Calculated properties

Crystal & Symmetry & System & Method & Result \\
\hline
InAlP2 & I-42d & -3% biaxial strain in the (001) plane & r2SCAN & lowest ω_opt(Γ) (< 0 if imaginary) 82.33 1/cm \\
MgGaAsO & Pca21 & - & PBEsol & lowest ω_opt(Γ) (< 0 if imaginary) 67.75 1/cm \\
BeCd2O3 & Imm2 & -1.6% biaxial strain in the (001) plane & MACE-MPA-0+D3(BJ) (machine-learned potential) & lowest ω_opt(Γ) (< 0 if imaginary) 62.21 1/cm \\
Cd4SnSe2Te3 & R3m & on the lattice of Pb4SnSe2Te3 & r2SCAN & lowest ω_opt(Γ) (< 0 if imaginary) -25.82 1/cm \\
Sc4AsSe3 & Cmmm & - & LDA & lowest ω_opt(Γ) (< 0 if imaginary) 89.07 1/cm \\
Ba4Cu & Pm-3m & on the lattice of Ba4Pt & HSE06 & lowest ω_opt(Γ) (< 0 if imaginary) 40.29 1/cm \\
In3P2As & P3m1 & - & r2SCAN & lowest ω_opt(Γ) (< 0 if imaginary) 44.72 1/cm; Tr(κL)/3 at 300 K 32.89 W/(m·K); κph(300 K) perpendicular to the c axis 33.25 W/(m·K); κL,c(300 K) 32.17 W/(m·K); κl,avg (300 K, no isotope scattering) 33.00 W/(m·K) \\
nickel trialuminide (NiAl3) & C2/m & - & LDA & lowest ω_opt(Γ) (< 0 if imaginary) 108.1 1/cm \\